RbNaCa2Cl6 (R3)
functional: r2SCAN+rVV10
principal EFG component V$_{zz}$ at the Rb site: 3.84 ×10²¹ V/m²
EFG asymmetry parameter η at the Rb site: 0.00
magnitude of the Rb quadrupole coupling constant: 12.4 MHz
highest pure quadrupole resonance frequency of rubidium: 6.20 MHz
principal EFG component V$_{zz}$ at the Na site: 0.187 ×10²¹ V/m²
EFG asymmetry parameter η at the Na site: 0.00

intermetallic Ti$_{2}$PdCu$_{2}$ (P4/nmm)
functional: r²SCAN
free-carrier plasma frequency: 3.16 eV
√⟨v_F²⟩: 3.71 ×10⁵ m/s
ρ·λ: 18.6 ×10⁻¹⁶ Ω m²
minimum unscreened plasma frequency: 1.13 eV
largest principal plasma frequency: 3.79 eV
ρ$_{0λ}$ along the best axis: 13.0 ×10⁻¹⁶ Ω m²

intermetallic La$_{2}$Au$_{6}$In (P-3m1)
functional: r²SCAN
average QTAIM atomic volume of La: 21.4 Å3
average QTAIM atomic volume of Au: 23.8 Å3
average QTAIM atomic volume of In: 18.3 Å3

ZnMnO2 (Pna21)
functional: r2SCAN+U shifted to the HSE06 gap
long-wavelength limit of the optical refractive index n$_{∞}$: 1.97
high-frequency dielectric constant: 3.87
refractive index at 589 nm: 2.09
Δn (long-wavelength limit): 0.008
589 nm birefringence: 0.032
direct absorption onset at α = 1 μm⁻¹: 2.29 eV

intermetallic TaPt$_{2}$ (Cmcm)
functional: r²SCAN
formation enthalpy: -0.8 eV atom⁻¹

La2IrCu3 (Fmmm)
functional: r²SCAN
L* (CIELAB colour): 77
CIELAB red-green coordinate a*: 2
colour coordinate b*: 0.00
CIELAB chroma: 2

lithium lead palladium oxide (Li$_{4}$PbPdO$_{6}$) (C2)
functional: r²SCAN
nearest-neighbour bond length d(Li–O): 2.00 angstrom
nearest-neighbour bond length d(Pd–O): 2.01 angstrom
nearest-neighbour bond length d(Pb–O): 2.17 angstrom

NiPdO3 (C2/c)
functional: HSE06
max. abs. magnetic moment per Ni atom (within atomic spheres): 1.61 μB